Relaxed structures from a DFT study of CH4 adsorbed on bare β-Si3N4(10-10)

They can include metastable forms and reference structures, such as a clean host or a free molecule. Learned potentials proposed many of the starting structures, and made any amorphous part.

A slab (CH16N48Si36), relaxed in r2SCAN+rVV10 with the first 48 atoms held:
101
Lattice="11.5584 0 0 -1.5723 11.451 0 0 0 23" pbc="T T F"
H 10.957 0.417 5
H 8.768 2.325 5
H 6.58 4.234 5
H 4.391 6.143 5
H 2.203 8.051 5
H 0.014 9.96 5
H 4.838 0.961 6.159
H 2.649 2.869 6.159
H 0.461 4.778 6.159
H 9.831 6.686 6.159
H 7.642 8.595 6.159
H 5.454 10.504 6.159
Si 10.872 0.317 6.477
Si 8.683 2.225 6.477
Si 6.495 4.134 6.477
Si 4.306 6.042 6.477
Si 2.118 7.951 6.477
Si -0.071 9.859 6.477
N 5.232 0.477 6.955
N 9.247 0.663 6.975
N 3.044 2.386 6.955
N 7.058 2.571 6.975
N 0.855 4.294 6.955
N 4.87 4.48 6.975
N 10.225 6.203 6.955
N 2.681 6.388 6.975
N 8.037 8.111 6.955
N 0.493 8.297 6.975
N 5.848 10.02 6.955
N 9.863 10.205 6.975
N 0.355 1.511 7.179
N 9.725 3.42 7.179
N 7.536 5.328 7.179
N 5.348 7.237 7.179
N 3.159 9.145 7.179
N 0.971 11.054 7.179
Si 1.998 1.187 7.629
Si -0.191 3.095 7.629
Si 9.18 5.003 7.629
Si 6.991 6.912 7.629
Si 4.803 8.82 7.629
Si 2.614 10.729 7.629
Si 6.138 1.516 7.997
Si 3.95 3.425 7.997
Si 1.761 5.333 7.997
Si -0.427 7.242 7.997
Si 8.943 9.15 7.997
Si 6.754 11.059 7.997
N 7.277 0.608 8.902
N 5.068 2.52 8.904
N 2.897 4.422 8.902
N 0.687 6.332 8.903
N 10.076 8.236 8.901
N 7.87 10.151 8.904
N -0.036 3.245 9.361
N 7.144 7.063 9.361
N 2.781 10.894 9.353
N 1.971 1.131 9.474
N 9.156 4.954 9.472
N 4.773 8.767 9.474
Si 3.471 0.552 10.399
Si 1.202 2.538 10.401
Si 10.653 4.381 10.4
Si 8.384 6.359 10.4
Si 6.272 8.197 10.4
Si 3.995 10.174 10.4
Si 7.386 0.757 10.648
Si 3.009 4.578 10.648
Si 0.841 6.47 10.647
Si 10.197 8.394 10.644
Si 5.216 2.645 10.651
Si 8.025 10.28 10.65
Si 8.085 3.733 10.827
Si 3.707 7.558 10.817
Si -0.661 11.366 10.819
N 6.977 2.476 10.867
N 2.601 6.297 10.864
N 9.786 10.111 10.863
N 9.104 0.493 11.009
N 4.726 4.311 11.01
N 0.351 8.13 11
Si 10.165 1.696 11.301
Si 5.785 5.515 11.3
N 0.223 1.368 11.361
N 4.269 1.552 11.378
N 9.622 3.254 11.359
N 2.072 3.477 11.377
N 7.403 5.189 11.362
N -0.101 5.374 11.38
N 5.241 7.071 11.358
N 9.257 7.295 11.377
N 3.022 9.007 11.36
N 7.08 9.187 11.38
Si 1.396 9.313 11.42
N 0.87 10.882 11.358
N 4.876 11.105 11.374
H 1.286 9.552 13.656
H 1.56 7.76 13.769
H -0.088 8.419 13.935
C 0.967 8.603 14.118
H 1.151 8.748 15.182

A slab (CH16N48Si36), relaxed in r2SCAN+rVV10 with the first 48 atoms held:
101
Lattice="11.5584 0 0 -1.5723 11.451 0 0 0 23" pbc="T T F"
H 10.957 0.417 5
H 8.768 2.325 5
H 6.58 4.234 5
H 4.391 6.143 5
H 2.203 8.051 5
H 0.014 9.96 5
H 4.838 0.961 6.159
H 2.649 2.869 6.159
H 0.461 4.778 6.159
H 9.831 6.686 6.159
H 7.642 8.595 6.159
H 5.454 10.504 6.159
Si 10.872 0.317 6.477
Si 8.683 2.225 6.477
Si 6.495 4.134 6.477
Si 4.306 6.042 6.477
Si 2.118 7.951 6.477
Si -0.071 9.859 6.477
N 5.232 0.477 6.955
N 9.247 0.663 6.975
N 3.044 2.386 6.955
N 7.058 2.571 6.975
N 0.855 4.294 6.955
N 4.87 4.48 6.975
N 10.225 6.203 6.955
N 2.681 6.388 6.975
N 8.037 8.111 6.955
N 0.493 8.297 6.975
N 5.848 10.02 6.955
N 9.863 10.205 6.975
N 0.355 1.511 7.179
N 9.725 3.42 7.179
N 7.536 5.328 7.179
N 5.348 7.237 7.179
N 3.159 9.145 7.179
N 0.971 11.054 7.179
Si 1.998 1.187 7.629
Si -0.191 3.095 7.629
Si 9.18 5.003 7.629
Si 6.991 6.912 7.629
Si 4.803 8.82 7.629
Si 2.614 10.729 7.629
Si 6.138 1.516 7.997
Si 3.95 3.425 7.997
Si 1.761 5.333 7.997
Si -0.427 7.242 7.997
Si 8.943 9.15 7.997
Si 6.754 11.059 7.997
N 7.277 0.608 8.902
N 5.068 2.521 8.904
N 2.897 4.422 8.902
N 0.686 6.331 8.903
N 10.077 8.237 8.901
N 7.87 10.151 8.904
N -0.036 3.246 9.361
N 7.144 7.063 9.361
N 2.78 10.893 9.353
N 1.971 1.131 9.474
N 9.156 4.955 9.472
N 4.773 8.768 9.474
Si 3.471 0.552 10.399
Si 1.202 2.538 10.401
Si 10.653 4.382 10.4
Si 8.383 6.359 10.4
Si 6.272 8.198 10.4
Si 3.995 10.174 10.399
Si 7.386 0.757 10.648
Si 3.009 4.578 10.648
Si 0.842 6.47 10.646
Si 10.198 8.393 10.645
Si 5.217 2.646 10.65
Si 8.026 10.281 10.65
Si 8.085 3.733 10.827
Si 3.707 7.558 10.818
Si -0.66 11.367 10.817
N 6.978 2.476 10.867
N 2.601 6.297 10.863
N 9.786 10.111 10.864
N 9.104 0.493 11.009
N 4.726 4.311 11.009
N 0.352 8.13 11.001
Si 10.165 1.697 11.299
Si 5.785 5.516 11.3
N 0.223 1.368 11.36
N 4.27 1.552 11.377
N 9.621 3.255 11.36
N 2.072 3.477 11.377
N 7.403 5.189 11.361
N -0.101 5.374 11.38
N 5.241 7.072 11.359
N 9.257 7.295 11.376
N 3.02 9.007 11.361
N 7.08 9.187 11.38
Si 1.394 9.316 11.42
N 0.869 10.884 11.358
N 4.876 11.105 11.375
H 1.658 9.241 13.66
H -0.155 9.28 13.778
H 0.715 7.732 13.943
C 0.76 8.803 14.123
H 0.883 9.006 15.186

A slab (CH16N48Si36), relaxed in r2SCAN+rVV10 with the first 48 atoms held:
101
Lattice="11.5584 0 0 -1.5723 11.451 0 0 0 23" pbc="T T F"
H 10.957 0.417 5
H 8.768 2.325 5
H 6.58 4.234 5
H 4.391 6.143 5
H 2.203 8.051 5
H 0.014 9.96 5
H 4.838 0.961 6.159
H 2.649 2.869 6.159
H 0.461 4.778 6.159
H 9.831 6.686 6.159
H 7.642 8.595 6.159
H 5.454 10.504 6.159
Si 10.872 0.317 6.477
Si 8.683 2.225 6.477
Si 6.495 4.134 6.477
Si 4.306 6.042 6.477
Si 2.118 7.951 6.477
Si -0.071 9.859 6.477
N 5.232 0.477 6.955
N 9.247 0.663 6.975
N 3.044 2.386 6.955
N 7.058 2.571 6.975
N 0.855 4.294 6.955
N 4.87 4.48 6.975
N 10.225 6.203 6.955
N 2.681 6.388 6.975
N 8.037 8.111 6.955
N 0.493 8.297 6.975
N 5.848 10.02 6.955
N 9.863 10.205 6.975
N 0.355 1.511 7.179
N 9.725 3.42 7.179
N 7.536 5.328 7.179
N 5.348 7.237 7.179
N 3.159 9.145 7.179
N 0.971 11.054 7.179
Si 1.998 1.187 7.629
Si -0.191 3.095 7.629
Si 9.18 5.003 7.629
Si 6.991 6.912 7.629
Si 4.803 8.82 7.629
Si 2.614 10.729 7.629
Si 6.138 1.516 7.997
Si 3.95 3.425 7.997
Si 1.761 5.333 7.997
Si -0.427 7.242 7.997
Si 8.943 9.15 7.997
Si 6.754 11.059 7.997
N 7.277 0.607 8.903
N 5.067 2.52 8.905
N 2.896 4.421 8.903
N 0.688 6.334 8.905
N 10.079 8.238 8.903
N 7.87 10.151 8.905
N -0.038 3.244 9.36
N 7.144 7.062 9.36
N 2.783 10.896 9.35
N 1.97 1.132 9.471
N 9.154 4.953 9.471
N 4.774 8.767 9.471
Si 3.469 0.549 10.395
Si 1.2 2.536 10.4
Si 10.649 4.378 10.398
Si 8.381 6.355 10.399
Si 6.271 8.195 10.399
Si 3.992 10.171 10.396
Si 7.382 0.753 10.65
Si 3.006 4.575 10.649
Si 10.196 8.391 10.65
Si 5.213 2.642 10.652
Si 0.839 6.468 10.652
Si 8.023 10.277 10.651
Si 8.081 3.728 10.828
Si 3.704 7.554 10.814
Si -0.664 11.363 10.812
N 6.974 2.472 10.871
N 2.599 6.293 10.866
N 9.782 10.108 10.866
N 9.1 0.489 11.012
N 4.723 4.306 11.012
N 0.348 8.126 11.024
Si 10.162 1.693 11.298
Si 5.782 5.512 11.299
N 0.866 10.88 11.347
N 0.22 1.365 11.357
N 4.266 1.546 11.379
N 9.618 3.25 11.357
N 2.07 3.473 11.377
N 7.4 5.185 11.36
N -0.104 5.369 11.379
N 5.238 7.068 11.354
N 9.252 7.291 11.376
N 3.018 9.002 11.351
N 7.076 9.185 11.38
Si 1.394 9.314 11.442
N 4.871 11.101 11.376
H 0.96 8.768 13.497
H 2.207 10.096 13.779
C 1.382 9.518 14.191
H 0.575 10.181 14.489
H 1.747 8.933 15.033

A slab (CH16N48Si36), relaxed in r2SCAN+rVV10 with the first 48 atoms held:
101
Lattice="11.5584 0 0 -1.5723 11.451 0 0 0 23" pbc="T T F"
H 10.957 0.417 5
H 8.768 2.325 5
H 6.58 4.234 5
H 4.391 6.143 5
H 2.203 8.051 5
H 0.014 9.96 5
H 4.838 0.961 6.159
H 2.649 2.869 6.159
H 0.461 4.778 6.159
H 9.831 6.686 6.159
H 7.642 8.595 6.159
H 5.454 10.504 6.159
Si 10.872 0.317 6.477
Si 8.683 2.225 6.477
Si 6.495 4.134 6.477
Si 4.306 6.042 6.477
Si 2.118 7.951 6.477
Si -0.071 9.859 6.477
N 5.232 0.477 6.955
N 9.247 0.663 6.975
N 3.044 2.386 6.955
N 7.058 2.571 6.975
N 0.855 4.294 6.955
N 4.87 4.48 6.975
N 10.225 6.203 6.955
N 2.681 6.388 6.975
N 8.037 8.111 6.955
N 0.493 8.297 6.975
N 5.848 10.02 6.955
N 9.863 10.205 6.975
N 0.355 1.511 7.179
N 9.725 3.42 7.179
N 7.536 5.328 7.179
N 5.348 7.237 7.179
N 3.159 9.145 7.179
N 0.971 11.054 7.179
Si 1.998 1.187 7.629
Si -0.191 3.095 7.629
Si 9.18 5.003 7.629
Si 6.991 6.912 7.629
Si 4.803 8.82 7.629
Si 2.614 10.729 7.629
Si 6.138 1.516 7.997
Si 3.95 3.425 7.997
Si 1.761 5.333 7.997
Si -0.427 7.242 7.997
Si 8.943 9.15 7.997
Si 6.754 11.059 7.997
N 7.272 0.603 8.901
N 5.066 2.517 8.905
N 2.9 4.425 8.902
N 0.691 6.337 8.904
N 10.079 8.239 8.903
N 7.868 10.149 8.903
N -0.024 3.26 9.353
N 7.145 7.062 9.361
N 2.767 10.88 9.361
N 1.968 1.134 9.474
N 9.152 4.948 9.473
N 4.779 8.771 9.472
Si 3.467 0.563 10.4
Si 1.19 2.54 10.399
Si 10.652 4.369 10.398
Si 8.383 6.355 10.401
Si 6.275 8.198 10.4
Si 4.006 10.175 10.4
Si 7.393 0.759 10.645
Si 3.008 4.573 10.648
Si 10.191 8.395 10.648
Si 8.023 10.287 10.646
Si 5.221 2.646 10.651
Si 0.839 6.462 10.651
Si 8.093 3.732 10.818
Si 3.708 7.549 10.827
Si -0.671 11.374 10.819
N 6.981 2.477 10.865
N 2.6 6.293 10.867
N 9.782 10.113 10.864
N 9.105 0.495 11.002
N 4.726 4.31 11.01
N 0.349 8.127 11.01
Si 5.787 5.513 11.3
Si 1.408 9.332 11.3
N 0.216 1.373 11.36
N 4.275 1.553 11.38
Si 10.148 1.681 11.419
N 9.623 3.249 11.357
N 2.071 3.471 11.374
N 7.404 5.185 11.36
N -0.108 5.368 11.378
N 5.244 7.071 11.359
N 9.253 7.293 11.377
N 3.026 9.005 11.361
N 7.08 9.191 11.38
N 0.864 10.888 11.358
N 4.879 11.111 11.376
H 10.366 1.746 13.665
H 8.583 1.453 13.825
H 9.714 0.077 13.904
C 9.577 1.132 14.129
H 9.701 1.306 15.197
